{"formula": "CoGe2", "sg": "Cmce", "xc": "GGA-PBEsol", "average DOS within approximately ±0.4 eV of the Fermi level [states/eV per atom]": 0.404}
{"formula": "TiZr2MoB8", "sg": "Pmmm", "xc": "AM05", "average DOS within approximately ±0.4 eV of the Fermi level [states/eV per atom]": 0.249}
{"formula": "Si3As4", "sg": "I-43d", "xc": "r²SCAN", "remark": "doubtful", "average DOS within approximately ±0.4 eV of the Fermi level [states/eV per atom]": 0.213}
{"formula": "Bi", "sg": "P4/nmm", "xc": "WC+SOC", "average DOS within approximately ±0.4 eV of the Fermi level [states/eV per atom]": 0.570}
{"formula": "Ta5V3N8", "sg": "Fmm2", "xc": "GGA-PBE", "average DOS within approximately ±0.4 eV of the Fermi level [states/eV per atom]": 0.126}
{"formula": "WReS3Se", "sg": "P3m1", "xc": "r²SCAN", "average DOS within approximately ±0.4 eV of the Fermi level [states/eV per atom]": 0.390}
{"formula": "Ti3VO8", "sg": "Cmmm", "xc": "WC", "remark": "doubtful", "average DOS within approximately ±0.4 eV of the Fermi level [states/eV per atom]": 0.288, "spin polarisation near the Fermi level [%]": 84.39}
{"formula": "CrPdOSe", "sg": "Cm", "case": "+2.25% [010]/[100] shear strain", "xc": "DFT-LDA", "average DOS within approximately ±0.4 eV of the Fermi level [states/eV per atom]": 0.641, "maximum site-projected spin moment [μB]": 1.946, "total energy per atom referenced to zero strain [meV/atom]": 0.852, "shear component of the stress tensor [GPa]": 0.893}
{"formula": "Fe2PtNi9", "sg": "P4/mmm", "case": "-1% [100] uniaxial strain", "xc": "DFT-LDA", "average DOS within approximately ±0.4 eV of the Fermi level [states/eV per atom]": 1.136, "spin polarisation near the Fermi level [%]": -50.55, "maximum site-projected spin moment [μB]": 2.771}
{"formula": "MnFe2PdB2", "sg": "Cmm2", "xc": "GGA-PBEsol", "average DOS within approximately ±0.4 eV of the Fermi level [states/eV per atom]": 0.784, "spin polarisation near the Fermi level [%]": -3.05, "maximum site-projected spin moment [μB]": 2.038}
{"formula": "Ti2NbW3Al10", "sg": "P4mm", "xc": "rSCAN", "average DOS within approximately ±0.4 eV of the Fermi level [states/eV per atom]": 0.451}
{"formula": "CrNb3S6", "sg": "P6_322", "case": "(10-10) in-plane biaxial strain of +1.5%", "xc": "GGA-PBE", "average DOS within approximately ±0.4 eV of the Fermi level [states/eV per atom]": 0.236, "spin polarisation near the Fermi level [%]": 71.55, "maximum site-projected spin moment [μB]": 2.927}
{"formula": "Ta2Ti3Si", "sg": "P63/mmc", "xc": "DFT-LDA", "average DOS within approximately ±0.4 eV of the Fermi level [states/eV per atom]": 1.220}
{"formula": "AgSbOTe", "sg": "P3m1", "case": "at 4 GPa", "xc": "revPBE+D3(BJ)", "average DOS within approximately ±0.4 eV of the Fermi level [states/eV per atom]": 0.409}
{"formula": "Pd2As", "sg": "Cmc2_1", "case": "(001) in-plane biaxial strain of +0.75%", "xc": "r²SCAN", "average DOS within approximately ±0.4 eV of the Fermi level [states/eV per atom]": 0.358, "total energy per atom referenced to zero strain [meV/atom]": 0.670, "mean in-plane stress σ∥ (positive = tensile) [GPa]": 1.002}
{"formula": "W2F5", "sg": "C2/c", "xc": "rSCAN", "average DOS within approximately ±0.4 eV of the Fermi level [states/eV per atom]": 0.675}
{"formula": "HfZrN2", "sg": "P-6m2", "case": "P-6m2-type order, 50% pairs of dissimilar atoms", "xc": "DFT-LDA", "remark": "doubtful: the k-mesh, or the interpolation on it, may be too coarse", "average DOS within approximately ±0.4 eV of the Fermi level [states/eV per atom]": 0.256}
{"formula": "Al3B5As8", "sg": "Pm", "case": "at 2 GPa", "xc": "DFT-LDA", "average DOS within approximately ±0.4 eV of the Fermi level [states/eV per atom]": 0.184}
{"formula": "As2TaNb3Ge4Sb2", "sg": "I4mm", "xc": "r2SCAN+rVV10", "average DOS within approximately ±0.4 eV of the Fermi level [states/eV per atom]": 0.243}
{"formula": "Co3Ni3Sn4S4", "sg": "Cm", "case": "(001) in-plane biaxial strain of +1.6%", "xc": "GGA-PBE", "average DOS within approximately ±0.4 eV of the Fermi level [states/eV per atom]": 0.644}
{"formula": "Mo4S3Te5", "sg": "Pm", "case": "(001) in-plane biaxial strain of +3%", "xc": "r2SCAN+rVV10", "average DOS within approximately ±0.4 eV of the Fermi level [states/eV per atom]": 0.359}
{"formula": "PdRuOs4", "sg": "Cmme", "xc": "GGA-PBE", "average DOS within approximately ±0.4 eV of the Fermi level [states/eV per atom]": 1.421, "spin polarisation near the Fermi level [%]": 3.67, "maximum site-projected spin moment [μB]": 0.644}
{"formula": "V2H (divanadium hydride)", "sg": "I4_1/amd", "xc": "GGA-PBE", "average DOS within approximately ±0.4 eV of the Fermi level [states/eV per atom]": 0.714}
{"formula": "RbC8", "sg": "Fddd", "case": "on the lattice of KC8", "xc": "GGA-PBE", "remark": "doubtful", "average DOS within approximately ±0.4 eV of the Fermi level [states/eV per atom]": 0.181}
{"formula": "W3Mo5N8", "sg": "Cm", "case": "+1% biaxial strain in the (001) plane", "xc": "GGA-PBEsol", "average DOS within approximately ±0.4 eV of the Fermi level [states/eV per atom]": 0.384, "total energy per atom referenced to zero strain [meV/atom]": 3.388, "mean in-plane stress σ∥ (positive = tensile) [GPa]": 5.239}
{"formula": "CoPtSi4", "sg": "R-3m", "xc": "r²SCAN", "average DOS within approximately ±0.4 eV of the Fermi level [states/eV per atom]": 0.206}
{"formula": "TiCoSi", "sg": "Pnma", "xc": "r2SCAN+rVV10", "average DOS within approximately ±0.4 eV of the Fermi level [states/eV per atom]": 0.714}
{"formula": "OsFe3B8", "sg": "Amm2", "xc": "DFT-LDA", "average DOS within approximately ±0.4 eV of the Fermi level [states/eV per atom]": 0.338}
{"formula": "Lu2ScTl9", "sg": "P-3m1", "xc": "PW91", "average DOS within approximately ±0.4 eV of the Fermi level [states/eV per atom]": 0.517}
{"formula": "Pt4S3Se3Te2", "sg": "Pm", "case": "+4.5% [100] uniaxial strain, lateral dimensions fixed", "xc": "PBE+D3(BJ)", "remark": "doubtful", "average DOS within approximately ±0.4 eV of the Fermi level [states/eV per atom]": 0.247}
{"formula": "HfTa2Si3C6", "sg": "P3m1", "case": "lattice fixed to that of Ta2VSi3C6", "xc": "r2SCAN+D3(BJ)+SOC", "average DOS within approximately ±0.4 eV of the Fermi level [states/eV per atom]": 0.169}
{"formula": "AgO2", "sg": "Fd-3m", "xc": "GGA-PBE", "remark": "doubtful", "average DOS within approximately ±0.4 eV of the Fermi level [states/eV per atom]": 1.061}